First-principles data

Formula  Space group  Method  Bulk modulus B$_0$ [GPa]
CaAgP  P6$_3$/mmc, no. 194  DFT-PBEsol  70
Hg4STe3  R3m  Stillinger-Weber (force field)  47
Zr$_2$VC$_3$  P-3m1, no. 164  DFT-HSE06  264
CsK$_4$Cl$_5$  Immm, no. 71  PET-OMat-S (machine-learned potential)  15